Simulation summary

PET-MAD-S 1.6 (machine-learned potential) run on Mg3Pt12Ge in #123, neutral platinum-on-magnesium antisite defect (site 1 of 2), 32-atom cell, from the pure elements finished: formation energy = 2.37 eV
r2SCAN run on Sc2RhZn in Fm-3m, neutral Zn-on-Sc antisite, 32-atom cell, from the pure elements finished: formation energy = 1.06 eV
r2SCAN run on YAlN2 in #115, neutral yttrium vacancy, 32-atom cell, from the pure elements finished: formation energy = 6.98 eV
BEEF-vdW run on Pd5CuSe8 in #119, neutral palladium vacancy (6-fold site), 28-atom cell, from the pure elements (remark: doubtful: it includes the strain energy of another functional's geometry) finished: formation energy = 1.36 eV